{"compound": "isolated slab with 8 metal-atom layers built from bulk P42/nmc HfO₂ in the (100) orientation", "system": "H₂O adsorbed on both surfaces at 4 per 37 Å² each, indexed to lattice parameters 3.6, 3.6 and 5.2 Å", "method": "r2SCAN+rVV10", "remark": "not checked against measurements; it may have no barrier to the lower form; some molecules are loosely bound and turn easily; sensitive to the arrangement of H; only metastable", "mean bond length in cation plane 1 from the higher-E_vac surface [angstrom]": 2.131, "mean bond length in cation plane 2 from the higher-E_vac surface [angstrom]": 2.154, "mean bond length in cation plane 3 from the higher-E_vac surface [angstrom]": 2.159, "mean bond length in cation plane 4 from the higher-E_vac surface [angstrom]": 2.143, "mean bond length in cation plane 5 from the higher-E_vac surface [angstrom]": 2.149, "mean bond length in cation plane 6 from the higher-E_vac surface [angstrom]": 2.138}
{"compound": "alpha-quartz SiO₂", "system": "defect pair of a C atom occupying an O lattice site and Cu in an interstitial position, charge 0, spin 1/2, about C1 symmetry, nucleus: C with 2 Si at 1.76 Å and 1 Cu at 1.82 Å, part of the defect and with the most spin", "method": "HSE", "¹³C hyperfine A-tensor eigenvalue closest to zero [MHz]": 7.53, "middle principal component of the carbon-13 HFC tensor (ordered by magnitude) [MHz]": 10.0, "¹³C hyperfine tensor eigenvalue with the largest absolute value [MHz]": 188, "core-polarization correction to the ¹³C Fermi-contact hyperfine coupling [MHz]": -68.2}
{"compound": "Si0.5Ge0.5(100)-(2×1), with one H on each dimer atom", "system": "etch step (*Si)SiF3 + HF(g) + H2O(g) → *SiH + H2O(g) + SiF4(g) (HF breaking the last Si-Si back bond, with H2O as the proton's relay; once the site has reacted with 2 HF), at the Si that starts bonded to F at 1.58, F at 1.59, F at 1.59 and Si at 2.33 Å, whose 2.33 Å bond breaks, 1.22 nm² cell", "method": "rev-vdW-DF2//r2SCAN+rVV10", "remark": "r2SCAN+rVV10 missed its lab check on barriers; a higher saddle may lie on the way; one random arrangement of the alloy; the saddle covers only a later part of the step", "activation barrier relative to the adsorbed reactants [eV]": 1.34, "transition-state energy relative to the separated reactants [eV]": 0.61}
{"compound": "gaseous Co(NO)", "system": "name: nitrosylcobalt", "method": "B2GP-PLYP-D3(BJ)//ωB97X-D3(BJ)", "remark": "not checked against measurements; a ground state's spin is unsure; lacks the spin-orbit correction", "EA (adiabatic) [eV]": 1.49}
{"compound": "Pd₂SrP₂", "space_group": "I4/mmm", "system": "crystal structure from r2SCAN", "method": "LAK", "G/A (ballistic) across (001) [×10¹⁵ S/m²]": 0.630, "G/A (ballistic) across (100) [×10¹⁵ S/m²]": 0.478, "G/A (ballistic) across (110) [×10¹⁵ S/m²]": 0.483, "G/A (ballistic) across (101) [×10¹⁵ S/m²]": 0.515, "G/A (ballistic) across (111) [×10¹⁵ S/m²]": 0.498}
{"compound": "solid Nb(dmamp)2(NtBu)Cl", "system": "molecular crystal, SG P21/c, 4 f.u./primitive cell, hypothetical packing modeled on the Ta analog", "method": "r2SCAN-D4//rev-vdW-DF2", "remark": "the same calculation in rev-vdW-DF2 missed its lab check on differences between like compounds", "static sublimation energy without vibrational contributions [kJ mol⁻¹]": 107.9, "heat of sublimation at 298 K (approximated as static energy − 2RT) [kJ mol⁻¹]": 102.9, "DFT-D4 dispersion term in the electronic sublimation energy [kJ mol⁻¹]": 74.6}
{"compound": "diamond cubic Si", "system": "defect pair of substitutional Se and O in an interstitial position, net magnetization 0 μB (q = +2), 1 μB (q = +1)", "method": "r²SCAN", "offset ΔQ of the potential energy curve minima for charge states +2 and +1 [amu^½ Å]": 0.70, "maximum ionic displacement between the +2 and +1 charge states [angstrom]": 0.05}
{"compound": "gaseous Ga(NCO)3", "method": "PBE0-D3(BJ)", "μ [D]": 0.00, "E(HOMO) [eV]": -9.20, "computed ε_LUMO − ε_HOMO [eV]": 7.38, "zero-point energy (ZPE) [kJ mol⁻¹]": 107.1, "S° at T = 298 K [J/(mol K)]": 432, "harmonic vibrational frequency of the most intense IR band [cm⁻¹]": 2347}